First-principles data

MgO (Fm-3m), interstitial O, charge +1, spin 1/2, about C2h symmetry, nucleus: Mg with 6 O at 1.94 to 2.17 Å, 1.95 Å from the atom with the most spin, mean of 4 alike
functional: PBEsol on HSE06 geometries
remark: the isotropic part lacks core polarization
isotropic ²⁵Mg hyperfine coupling a: 1.05 MHz
axial ²⁵Mg hyperfine coupling b (A∥ = a + 2b): -0.22 MHz